Simulation summary

formula & symmetry & case & method & remark & result \\
\hline
Li2AuCoO4 & Pm & - & PBEsol & doubtful & mean electron mass 7.65 m_e \\
Ir$_{2}$O$_{6}$Sr & P$\bar{3}$1m & +3.6% shear deformation between [11$\bar{2}$0] and [1$\bar{1}$00] & r2SCAN & doubtful & lowest optical phonon at the zone centre (negative if imaginary) -89.11 cm⁻¹ \\
Mg$_{2}$O$_{8}$Sb$_{2}$Sr & R$\bar{3}$ & - & PBEsol+D3(BJ) & - & mean electron mass 0.33 m_e \\
GeSi$_{6}$Sn & Cm & - & LDA & - & energy of mixing from SnSi3 and GeSi3 in the C2/m structure -0.470 meV/atom; highest zone-centre vibration of the computed cell 509.8 cm⁻¹ \\
Fe2Pd4CuPt & Cmmm & at 8 GPa & r2SCAN & - & lowest optical phonon at the zone centre (negative if imaginary) 49.44 cm⁻¹ \\
wurtzite InN & - & +3% strain along [1$\bar{1}$00], no Poisson relaxation & PBEsol & - & energy relative to the unstrained cell 8.467 meV/atom; uniaxial stress, positive in tension 6.234 GPa \\
In3TeIS & P3m1 & - & SevenNet-l3i5 (machine-learned potential) & - & elastic constant C44 11.38 GPa; Poisson's ratio (Hill average) 0.352; longitudinal speed of sound in a polycrystal 2.431 km/s; transverse speed of sound in a polycrystal 1.161 km/s; elastic Debye temperature 123.2 K \\
Mn$_{3}$Si & Fm$\bar{3}$m & -3.6% strain applied along the [001] axis & HSE06 & - & net moment 0.8 μB/atom \\
CoMn$_{4}$PdTa$_{6}$ & I4/mmm & - & rMS-RPBEl & - & net moment 0.2 μB/atom \\
Mg$_{2}$SSe$_{2}$TeZn$_{2}$ & Pmm2 & - & r2SCAN & - & highest zone-centre vibration of the computed cell 343.1 cm⁻¹; energy of mixing from Mg2Zn2STe3 and Mg2Zn2SSe3 in the Pmm2 structure 10.61 meV/atom \\
Mg2Si2P3Sb & C2 & - & PET-OMat-S (machine-learned potential) & - & volume 23 Å³/atom \\
WTiN & C2/m & on the lattice of WMoN & r2SCAN & - & density of states within about 0.2 eV of the Fermi level 0.634 states/eV per atom; Drude plasma energy (mean over directions) 3.110 eV; resistivity times mean free path, ρλ (mean over directions) 14.85 10⁻¹⁶ Ω m² \\